{"formula": "Hf5Ru4In", "sg": "P4/mmm", "xc": "DFT-PBEsol", "lowest optical phonon at the zone centre (negative if imaginary) [cm⁻¹]": 44.02}
{"formula": "D024 Pt3Ti", "case": "Mg_Ti defect (site 2 of 2), on 1 of 12 sublattice sites", "xc": "DFT-r2SCAN", "substitution energy [eV]": 0.4}
{"formula": "magnesium orthovanadate", "sg": "No. 166", "case": "Ti_V defect, on 1 of 4 sublattice sites", "xc": "DFT-r2SCAN", "substitution energy [eV]": 1.0}
{"formula": "Cu3Ge", "sg": "P63/mmc", "case": "(10-11) surface, 12.2 Å film", "xc": "MACE-MPA-0 (machine-learned potential)", "surface energy [J/m2]": 1.1}